Computed values

At the DD-PBE0 on HSE06 geometries level, F on O's site next to a vacancy of Ga in beta-Ga2O3 (space group C2/m) (charge +1, spin 3/2, on the Ga site with 4 O at a mean 1.84 Å and the O site with 3 Ga at a mean 1.91 Å, about Cs symmetry, nucleus: O with 3 Ga at 1.85 to 1.96 Å, 2.53 Å from the atom with the most spin, mean of 2 alike) (remark: the ground state is unsure) shows an isotropic hyperfine parameter a for ¹⁷O of -7.89 MHz, a uniaxial hyperfine constant b of the oxygen-17 nucleus (A∥ = a + 2b) of -4.94 MHz, a ¹⁷O nuclear quadrupole coupling e²Qq/h of 4.62 MHz and a site spin magnetisation (Voronoi-cell integration) of 0.080 electrons. According to optB88-vdW//rev-vdW-DF2, the reaction cyclo[C(CH3)CH2CH2CH2CH]* → cyclo[C(CH3)CH2CH2CHCH]* + H* on Si-terminated PtSi(011) (axes b < a < c) (remark: not checked against measurements) has a reaction energy relative to isolated adsorbed species, without coadsorbate interactions of -0.02 eV. At the rev-vdW-DF2 level, an adlayer of ScCp on Al/Sc-terminated Al3Sc(111) (2.03 nm² cell) shows a work function at an adsorbate density of 3.4 nm⁻² of 3.69 eV, a q_Bader per adsorbate (average, 3.4 nm⁻²) of 0.65 e, a work function at an adsorbate density of 3.9 nm⁻² of 3.33 eV, a q_Bader per adsorbate (average, 3.9 nm⁻²) of 0.53 e, a work function at an adsorbate density of 4.4 nm⁻² of 3.26 eV and a q_Bader per adsorbate (average, 4.4 nm⁻²) of 0.45 e. At the PBEsol level, polar orthorhombic (Pca21) HfO2 with Gd on 6.25% of the cation sites and compensating vacancies on 1.56% of the O sites ((111) thin film under -3% biaxial strain, one quasirandom Hf30Gd2O63 supercell) (remark: not checked against measurements) shows an orientationally averaged static dielectric constant, clamped cell of 21.9, a static dielectric constant normal to the film at fixed strain of 23.4, a mean optical dielectric constant of 5.11, a static dielectric constant along the long a axis at fixed strain of 19.0, a clamped static relative permittivity along b of 23.0 and a static k value along the polar c axis at fixed strain of 23.7. At the r2SCAN+rVV10 level, the reaction Ta(NMe2)5 → Ta(NMe2)4* + NMe2* (with further changes of bonds; Ta(NMe2)5 = pentakis(dimethylamido)tantalum) on model native oxide of Cu: Cu2O(100), bridging OH coverage 5.6 per nm² (simulation cell cross-section 1.43 nm²) (remark: not checked against measurements; other bonds change too) shows a reaction energy with the products still adsorbed and the surface annealed, referenced to the separated reactants of -2.03 eV. According to r2SCAN ΔSCF on r2SCAN+rVV10 geometries, a C atom (in C8H13Pt; bonded to 3 C and Pt) of reacted Pt(MeCp)Me3 (split into C8H13Pt (on W) and CH3 (on W)) on adsorbate-free W (110) facet (adsorbed at a surface density of 0.88 × 10¹⁴ per cm²) (remark: not checked against measurements; other products may be lower) has a core-level C 1s binding-energy shift (relative to C bonded to 3 C and Pt in gaseous Pt(MeCp)Me3, after adding the adsorbate-free surface's work function) of -1.12 eV, an initial-state part of the C 1s shift (relative to C bonded to 3 C and Pt in gaseous Pt(MeCp)Me3, after adding the adsorbate-free surface's work function) of 1.49 eV and a final-state (screening) part of the C 1s shift (relative to C bonded to 3 C and Pt in gaseous Pt(MeCp)Me3, after adding the adsorbate-free surface's work function) of -2.61 eV. At the LC-ωPBE-D3(BJ)/SMD//B3LYP-D4 level, the wet-etch step in which aqueous OH⁻ breaks the Si-O bond of the SiO2 cluster model Si(OH)3-OSi(OH)3 (no further explicit waters, etchant at 1 mol/L, associative path) (remark: this method missed its lab check; the change with temperature is unreliable; with so few waters the separated reactants lie too high, so the etchant seems too reactive) shows a log10(k_Eyring/s⁻¹) per bond at 80 °C with 1 mol/L etchant of 7.3. At the r2SCAN+rVV10 level, a free-standing (111) film of 5 cation layers cut from polar orthorhombic (Pca21) HfO2 (polar axis c, with 3 HCl taken up on each face per 45 Å² cell) (remark: not checked against measurements; sensitive to the arrangement of H; the k-mesh can miss a band edge) shows a bulk-referenced electron affinity (positive polarization face) of 2.54 eV and a bulk-based EA of the negatively polarized surface of 4.23 eV. At the harmonic transition-state theory on RPBE//rev-vdW-DF2 level, the reaction Mo(CH2CHCH2)Cp(CO)* → Mo(CH2CHCH2)(Cp)* + CO* on Mo(111) shows a log10(k_1/s⁻¹), forward step, T = 200 °C of 12.9, a log10(k_1/s⁻¹), forward step, T = 300 °C of 12.9 and a log10(k_1/s⁻¹), forward step, T = 400 °C of 12.9. According to harmonic transition-state theory on rev-vdW-DF2, the loss of one I atom from adsorbed SiClI3 to the Co/Si-terminated CoSi(100) surface, leaving SiClI2* and I* (remark: this method missed its lab check on barriers; an adsorbate has partly split) has a log10(k_1/s⁻¹), forward step, T = 200 °C of 11.9, a log10(k_1/s⁻¹), forward step, T = 300 °C of 11.9 and a log10(k_1/s⁻¹), forward step, T = 400 °C of 12.0. At the a mean-field microkinetic model on RPBE//rev-vdW-DF2 (worse than guessing on published processes) level, thermally driven ALD of rhodium on Rh(111) with [Rh(η5-C5H5)(η2-C2H4)2] in the first half-cycle and (CH3)2NNH2 in the second (doses: 10 Pa for 2 s then 100 Pa for 10 s, with 5 s purges) (remark: this model missed its lab check; the model has no sink for the precursor's carbon, so any that stays limits growth; no growth of Rh; that may be false, as this functional puts deposition too far uphill) shows a net Rh growth per cycle at 100 °C of 0.00 atoms/nm², a net Rh growth per cycle at 200 °C of 0.00 atoms/nm², a net Rh growth per cycle at 300 °C of 0.00 atoms/nm² and a net Rh growth per cycle at 400 °C of 0.00 atoms/nm². According to LDA, a (110)-oriented rock-salt MgO/BeO superlattice (4 and 2 cation planes in turn, stress-free, space group P21, pseudocubic axes a ≤ b, single domain at 0 K and fixed strain) (remark: not checked against measurements; r2SCAN+rVV10 misses the rise in permittivity seen in real (Be,Mg)O films) has an orientationally averaged static dielectric constant of 11.0, a static dielectric constant along the stacking direction of 8.90, a total (electronic + ionic) dielectric constant along a of 13.4, a static permittivity ε_b of 7.72 and a static relative permittivity along the c axis of 11.9. According to HSE06 on r2SCAN geometries, an O atom (bonded to 1 In and 2 Zn; to 1 In and 3 Zn without the defect; 2.42 Å from the defect) at interstitial H (charge -1; as a hydroxyl; nearest metals Zn at 2.4 Å, Zn at 2.6 Å, Zn at 2.6 Å, Ga at 2.7 Å and In at 2.7 Å) in amorphous mixed oxide of indium, gallium and zinc in the atomic proportions 1:1:4 (remark: such values missed their lab check; a learned potential made the glass; the structure isn't a minimum in HSE06; it may ionize in a larger cell; metals trap two of the electrons, and in HSE06 such forms are almost never as stable as charge +1) has an oxygen-17 quadrupolar coupling C_Q of -3.64 MHz. According to r2SCAN on r2SCAN+rVV10 geometries, one H2 molecule in a-Si2N2O (at the bottleneck of one simulation cell, within a ring of 5 Si, 3 N and 2 O, centered 1.5 Å from the nearest atom of the unperturbed glass, shortest contact H···O 1.89 Å) (remark: not checked against measurements; a learned potential made the glass) has an activation energy for permeation, from the gas phase to the top of the easiest path through the glass of 2.04 eV and a diffusion energy barrier ΔE_diff (top of the easiest pathway through the glass, with the lowest-energy site as zero) of 1.99 eV. At the r2SCAN level, cubic Ge (germanium) (space group Fd-3m, #227) (under uniaxial tension along [110], all other stress components relaxed) shows a spacing of the Ge-Ge neighbours stretched most by the load at 12.5% strain in tension of 2.592 angstrom, a spacing of the Ge-Ge neighbours stretched most by the load at 15% strain in tension of 2.619 angstrom, a spacing of the Ge-Ge neighbours stretched most by the load at 17.5% strain in tension of 2.645 angstrom, a spacing of the Ge-Ge neighbours stretched most by the load at 20% strain in tension of 2.666 angstrom, a spacing of the Ge-Ge neighbours stretched most by the load at 22.5% strain in tension of 2.690 angstrom and a spacing of the Ge-Ge neighbours stretched most by the load at 25% strain in tension of 2.712 angstrom. According to rev-vdW-DF2, the reaction SiOCH(CH2N(CH3)2)(CH3)* → dmap* + Si* on Ni(111) (dmap: 1-dimethylamino-2-propoxide) has an O-Si bond length in the transition state (breaking bond) of 2.35 angstrom, a transition-state imaginary-mode wavenumber with immobile slab atoms, sign dropped of 164 1/cm, a net Bader charge of the adsorbate at the transition state of 0.10 e and a ZPE difference between transition state and initial state of -0.06 eV. At the PBEsol + Boltzmann transport with a constant mean free path level, orthorhombic Li2In (space group Cmcm, #63) (structure optimized with r2SCAN, axes chosen so that b > a > c) (remark: the same calculation in r2SCAN missed its lab check) shows a weak-field ordinary Hall coefficient at 295 K with the magnetic field along the a axis of 3.60 ×10⁻¹⁰ m³/C, an ordinary low-field Hall coefficient R_H for B ∥ b at 295 K (negative for electrons) of 2.25 ×10⁻¹⁰ m³/C, an initial slope dρ_H/dB of the ordinary Hall resistivity at 295 K for B ∥ c (negative if electron-like) of 1.70 ×10⁻¹⁰ m³/C and a 295 K ordinary Hall coeff. (low field, avg. over directions, − for electrons, + for holes) of 2.52 ×10⁻¹⁰ m³/C. According to harmonic transition-state theory on optB88-vdW//rev-vdW-DF2, the reaction CoCp(CO)2* + H* → Co(CO)2* + CpH* on Co/Si-terminated CoSi2(110) (remark: the same calculation in rev-vdW-DF2 missed its lab check on barriers; the saddle is only one stage's, and another may be higher; DFT didn't follow the whole path) has a common logarithm of the rate constant of the forward reaction in s⁻¹ per site, at 200 °C and unit coverages of 5.8, a common logarithm of the rate constant of the forward reaction in s⁻¹ per site, at 300 °C and unit coverages of 7.2, a common logarithm of the rate constant of the forward reaction in s⁻¹ per site, at 400 °C and unit coverages of 8.1 and a log10 of the reverse rate constant in s⁻¹ at 300 °C, per site at unit coverages of 1.2. At the r2SCAN level, an excess Ir atom in non-crystalline Ru72B28 (geometry-optimized from the largest cavities, site average) (remark: a learned potential made the glass) shows a Bader charge of Ir at the saddle point of the lowest-barrier hop of -0.50 e, a Bader atomic volume of Ir at the saddle point of the lowest-barrier jump of 16.0 Å3, an Ir magnetic moment at the saddle point of the easiest hop of 0.0 μ_B and a shortest interatomic distance to Ir at the saddle point of the minimum-barrier jump of 2.06 angstrom. According to r2SCAN+rVV10//rev-vdW-DF2, an adlayer of PF3 on Ru/Si-terminated CsCl-type RuSi(110) (0.97 nm² cell) (remark: not checked against measurements) has a ΔE_ads per adsorbate (mean, 1.0 nm^-2, negative = exothermic) of -1.89 eV, a ΔE_ads per adsorbate (mean, 2.1 nm^-2, negative = exothermic) of -1.87 eV, a ΔE_ads per adsorbate (mean, 3.1 nm^-2, negative = exothermic) of -1.86 eV, a ΔE_ads per adsorbate (mean, 4.1 nm^-2, negative = exothermic) of -1.81 eV, a ΔE_ads per adsorbate (mean, 5.1 nm^-2, negative = exothermic) of -1.60 eV and a ΔE_ads per adsorbate (mean, 6.2 nm^-2, negative = exothermic) of -1.30 eV. At the LAK on r2SCAN geometries level, an O atom (bonded to 2 Ga and 1 Zn at 1.84 to 2.09 Å) in non-crystalline Ga-Zn oxide of metal composition Ga:Zn = 5:1 (pristine, quenched model 1) (remark: such values missed their lab check; a learned potential made the glass) shows an oxygen-17 quadrupolar coupling C_Q of 5.23 MHz. At the r2SCAN+rVV10 level, the reaction Hf-O-H* + TiCl4 → Hf-O-TiCl3* + HCl (next cycle's ligand exchange; following O-H* + HfCl4 → O-HfCl3* + HCl and then O-HfCl3* + H2O → O-HfCl2(OH)* + HCl and then O-HfCl2(OH)* + H2O → O-HfCl(OH)2* + HCl and then O-HfCl(OH)2* + H2O → O-Hf(OH)3* + HCl; the grafted Hf is bonded to one O and one OH of the surface) on α-cristobalite SiO2(101) with 4.9 single silanols per nm² (1.63 nm² cell) (remark: not checked against measurements) shows a reaction energy ΔE, separated reactants → separated products, at the most favorable site found of -0.46 eV. According to one-shot HSE06 on r2SCAN+rVV10 orbitals and geometries, an unsupported ultrathin film of rutile-phase SnO2 (P42/mnm) consisting of 10 cation planes parallel to (001) (nothing adsorbed on either face) (remark: not checked against measurements; the k-mesh can miss a band edge) has a two-surface average ionization energy (IE) of 7.55 eV. According to r2SCAN, an O atom (bonded to 1 In and 3 Zn; 3.27 Å from the defect) at an O vacancy (charge +2; the missing O was bonded to 4 Zn; nearest metals Zn at 2.1 Å, Zn at 2.5 Å, Zn at 2.6 Å, Zn at 2.7 Å and Zn at 3.7 Å) in amorphous In-Zn oxide (In:Zn = 1:5) (remark: such values missed their lab check; a learned potential made the glass; includes a lasting rearrangement of the glass) has an oxygen-17 quadrupolar coupling C_Q of 3.35 MHz and an EFG asymmetry parameter η of 0.53.